DFT results

[r2SCAN+U] Mn1 O5 V1 (space group Cm, #8) (remark: the magnetic order is undecided): net magnetic moment μ = 0.3 Bohr magnetons per atom
[r²SCAN] Mn1 Pt1 Sb1 (space group F4̄3m, #216): net magnetic moment μ = 1.4 Bohr magnetons per atom; vs experiment: saturation moment per atom 1.32 μB (C1b)
[r²SCAN] Ir2 Se4 Zn1 (space group C2/m, #12): net magnetic moment μ = 0.0 Bohr magnetons per atom
[r²SCAN] Ba1 Ni1 Sn2 (space group Cmcm, #63): net magnetic moment μ = 0.0 Bohr magnetons per atom